We ran DFT (r2SCAN) on As substituting for S (next to 1 Hg and 3 Zn) in HgZn2S2Te (P3m1) (1 in 8) and found that its lattice parameter a is 4.084 Å, its length of lattice vector c is 10.26 Å, its average distance from the dopant site to its 4 nearest neighbors is 2.444 Å and its relative variation of the volume per atom is 0.288 %.
We ran DFT (r2SCAN) on Sn replacing P (Sn<sub>P</sub>) (site 6 of 7) in ordered In<sub>0.625</sub>Al<sub>0.375</sub>P<sub>0.875</sub>As<sub>0.125</sub> (R3m, rhombohedral) (1 out of 28) and found that its lattice parameter a is 4.081 Å, its length of lattice vector c is 80.73 Å, its average distance from the dopant site to its 4 nearest neighbors is 2.710 Å and its relative variation of the volume per atom is 0.973 %.
When MnAgIn<sub>2</sub>Se<sub>4</sub> (I-42m, tetragonal) is calculated with DFT (PBEsol), the lattice parameter a is 6.085 Å, the length of lattice vector c is 11.70 Å, the density ρ is 5.428 g/cc, the mean NN distance is 2.532 Å and the average nearest-neighbor distance around Se (CN = 4) is 2.604 Å.
When P replacing N (P<sub>N</sub>) in V<sub>4</sub>In<sub>2</sub>CN (P-3m1, trigonal) (1 out of 4) is calculated with DFT (r2SCAN), the lattice parameter a is 3.075 Å, the length of lattice vector c is 13.34 Å, the average distance from the dopant site to its 6 nearest neighbors is 2.228 Å and the relative variation of the volume per atom is 4.039 %.
We ran r²SCAN+D3(BJ) on vanadium replacing W (next to 5 S and 1 Te) in W<sub>3</sub>S<sub>4</sub>Te<sub>2</sub> (Cm, monoclinic) (1 out of 9) and found that its lattice parameter a is 13.09 Å, its b lattice parameter is 3.301 Å, its length of lattice vector c is 10.05 Å, its average distance from the dopant site to its 6 nearest neighbors is 2.419 Å and its relative variation of the volume per atom is -1.012 %.
We ran DFT (r2SCAN) on In replacing Sn (In<sub>Sn</sub>) (site 4 of 5) in AuCu<sub>6</sub>Sn<sub>5</sub> (Pm, monoclinic) (1 out of 10) and found that its lattice parameter a is 4.096 Å, its b lattice parameter is 5.019 Å, its length of lattice vector c is 10.72 Å, its average distance from the dopant site to its 6 nearest neighbors is 2.685 Å and its relative variation of the volume per atom is -0.172 %.
We ran DFT (PBEsol) on In substituting for Gd (site 1 of 2) in Gd2O3 (Ia-3) (1 in 16) and found that its lattice parameter a is 10.69 Å, its average distance from the dopant site to its 6 nearest neighbors is 2.229 Å and its relative variation of the volume per atom is -0.874 %.
When Mo replacing W (Mo<sub>W</sub>) in TaV<sub>2</sub>W<sub>2</sub>Si<sub>10</sub> (I4/mmm, tetragonal) (x_Mo = 12.5%) is calculated with DFT (r2SCAN), the lattice parameter a is 3.187 Å, the length of lattice vector c is 39.27 Å, the average distance from the dopant site to its 10 nearest neighbors is 2.611 Å and the relative variation of the volume per atom is 0.012 %.
When Sn replacing Ga (Sn<sub>Ga</sub>) (site 1 of 2) in FeIr<sub>4</sub>ZnGa<sub>2</sub> (P4/mmm, tetragonal) (1 out of 8) is calculated with DFT (PBEsol), the lattice parameter a is 4.263 Å, the length of lattice vector c is 6.019 Å, the average distance from the dopant site to its 8 nearest neighbors is 2.669 Å and the relative variation of the volume per atom is 1.525 %.
When ordered Si<sub>0.5</sub>Ge<sub>0.25</sub>Sn<sub>0.25</sub> (Imm2, orthorhombic) is calculated with DFT (r2SCAN), the lattice parameter a is 4.072 Å, the b lattice parameter is 13.44 Å and the length of lattice vector c is 7.068 Å.
When Ge replacing Pt (Ge<sub>Pt</sub>) in L12 MnPt<sub>3</sub> (Pm-3m, cubic) (1 out of 24) is calculated with DFT (r2SCAN), the lattice parameter a is 3.910 Å, the average distance from the dopant site to its 12 nearest neighbors is 2.753 Å and the relative variation of the volume per atom is 0.084 %.
When NaBaScSi2O7 (P21/m) is calculated with hybrid DFT (HSE06), the lattice parameter a is 6.847 Å, the b lattice parameter is 5.631 Å and the length of lattice vector c is 8.833 Å.
When Si replacing As (Si<sub>As</sub>) in AgSnAsTe<sub>3</sub> (P2<sub>1</sub>/m, monoclinic) (x_Si = 12.5%) is calculated with DFT (r2SCAN), the lattice parameter a is 8.895 Å, the b lattice parameter is 4.149 Å, the length of lattice vector c is 9.757 Å, the average distance from the dopant site to its 6 nearest neighbors is 2.967 Å and the relative variation of the volume per atom is -0.340 %.
When InAsS<sub>3</sub>Se (P1, triclinic) is calculated with hybrid DFT (HSE06), the lattice parameter a is 5.893 Å, the b lattice parameter is 6.010 Å, the length of lattice vector c is 6.289 Å, the density ρ is 3.616 g/cc, the mean NN distance is 2.247 Å and the average nearest-neighbor distance around As (CN = 4) is 2.206 Å.
When ScGe (C2/c, monoclinic) is calculated with DFT (r2SCAN), the lattice parameter a is 4.012 Å, the b lattice parameter is 10.09 Å and the length of lattice vector c is 3.767 Å.
When Sb replacing Pb (Sb<sub>Pb</sub>) in HPb<sub>2</sub>PF<sub>10</sub> (P-1, triclinic) (1 out of 4) is calculated with r²SCAN+rVV10, the lattice parameter a is 4.504 Å, the b lattice parameter is 4.730 Å, the length of lattice vector c is 8.819 Å, the average distance from the dopant site to its 5 nearest neighbors is 2.431 Å and the relative variation of the volume per atom is 0.288 %.
When ZrNb<sub>2</sub>N (P4/nmm, tetragonal) is calculated with DFT (r2SCAN), the lattice parameter a is 3.313 Å, the length of lattice vector c is 11.21 Å, the density ρ is 7.857 g/cc, the mean NN distance is 2.321 Å and the shortest nearest-neighbor distance is 2.133 Å.
When Sr replacing La (Sr<sub>La</sub>) in LaPtAuAl<sub>5</sub> (Imm2, orthorhombic) (1 out of 4) is calculated with DFT (r2SCAN), the lattice parameter a is 4.155 Å, the b lattice parameter is 7.328 Å, the length of lattice vector c is 9.969 Å, the average distance from the dopant site to its 18 nearest neighbors is 3.510 Å and the relative variation of the volume per atom is 0.316 %.
We ran rVV10 on Pb4Sn2S5Se (Pm) and found that its lattice parameter a is 6.083 Å, its b lattice parameter is 4.248 Å and its length of lattice vector c is 12.74 Å.
When IrB (P6<sub>3</sub>/mmc, hexagonal) is calculated with DFT (r2SCAN), the lattice parameter a is 3.486 Å and the length of lattice vector c is 3.984 Å.
When As replacing Se (As<sub>Se</sub>) (site 3 of 3) in ordered Mg<sub>0.375</sub>Zn<sub>0.625</sub>S<sub>0.625</sub>Se<sub>0.375</sub> (P3m1, trigonal) (1 out of 12) is calculated with DFT (r2SCAN), the lattice parameter a is 3.950 Å, the length of lattice vector c is 25.94 Å, the average distance from the dopant site to its 4 nearest neighbors is 2.410 Å and the relative variation of the volume per atom is -0.053 %.
When P replacing S (P<sub>S</sub>) in TiPtSTe<sub>3</sub> (P3m1, trigonal) (1 out of 4) is calculated with r²SCAN+D3(BJ), the lattice parameter a is 3.856 Å, the length of lattice vector c is 11.49 Å, the average distance from the dopant site to its 3 nearest neighbors is 2.458 Å and the relative variation of the volume per atom is -1.051 %.
We ran r²SCAN+rVV10 on Ga replacing Al (Ga<sub>Al</sub>) in InAlTe<sub>3</sub> (R3m, rhombohedral) (1 out of 7) and found that its lattice parameter a is 4.167 Å, its length of lattice vector c is 30.64 Å and its relative variation of the volume per atom is 5.670 %.
When Zr substituting for Hf (site 1 of 2) in Hf4C2SbAs (P-6m2) (1 in 16) is calculated with DFT (r2SCAN), the lattice parameter a is 3.422 Å, the length of lattice vector c is 13.10 Å, the average distance from the dopant site to its 3 nearest neighbors is 2.361 Å and the relative variation of the volume per atom is 0.245 %.
We ran DFT (r2SCAN) on Hf substituting for Ca in orthorhombic CaZrO3 (Pnma) (1 in 8) and found that its lattice parameter a is 5.766 Å, its b lattice parameter is 8.004 Å, its length of lattice vector c is 5.555 Å, its average distance from the dopant site to its 8 nearest neighbors is 2.365 Å and its relative variation of the volume per atom is -0.621 %.
We ran r²SCAN+rVV10 on Ti replacing Sb (Ti<sub>Sb</sub>) (site 1 of 4) in ordered GeSb<sub>2</sub>Se<sub>0.5</sub>Te<sub>3.5</sub> (Cm, monoclinic) (1 out of 12) and found that its lattice parameter a is 7.265 Å, its b lattice parameter is 4.195 Å, its length of lattice vector c is 27.89 Å, its average distance from the dopant site to its 6 nearest neighbors is 2.867 Å and its relative variation of the volume per atom is -0.764 %.
When As replacing N (As<sub>N</sub>) in MnCN<sub>2</sub> (R-3m, rhombohedral) (1 out of 16) is calculated with DFT (r2SCAN), the lattice parameter a is 3.390 Å, the length of lattice vector c is 14.47 Å, the avg. dopant–NN distance is 1.716 Å and the relative variation of the volume per atom is 5.346 %.
We ran DFT (r2SCAN) on FeAg3F7 (Cm) and found that its lattice parameter a is 7.984 Å, its b lattice parameter is 7.131 Å and its length of lattice vector c is 6.216 Å.
When Rb<sub>2</sub>CdZn<sub>2</sub>O<sub>4</sub> (C2/m, monoclinic) is calculated with DFT (r2SCAN), the lattice parameter a is 13.86 Å, the b lattice parameter is 3.394 Å and the length of lattice vector c is 6.436 Å.
We ran DFT (r2SCAN) on Ag<sub>2</sub>CuIn<sub>4</sub> (C2/m, monoclinic) and found that its lattice parameter a is 12.48 Å, its b lattice parameter is 4.360 Å, its length of lattice vector c is 5.753 Å, its density ρ is 8.295 g/cc, its mean NN distance is 2.685 Å and its β (conventional cell) is 109.2 °.
We ran hybrid DFT (HSE06) on Sb replacing Se (Sb<sub>Se</sub>) in MgCd<sub>2</sub>S<sub>2</sub>Se (Imm2, orthorhombic) (1 out of 5) and found that its lattice parameter a is 4.118 Å, its b lattice parameter is 4.228 Å, its length of lattice vector c is 17.98 Å, its average distance from the dopant site to its 4 nearest neighbors is 2.771 Å and its relative variation of the volume per atom is 1.556 %.
We ran DFT (r2SCAN) on Ir3Ru (Fmmm) and found that its lattice parameter a is 5.420 Å, its b lattice parameter is 5.424 Å, its length of lattice vector c is 7.672 Å, its density ρ is 19.96 g/cc, its mean NN distance is 2.710 Å and its average nearest-neighbor distance around Ru (CN = 12) is 2.712 Å.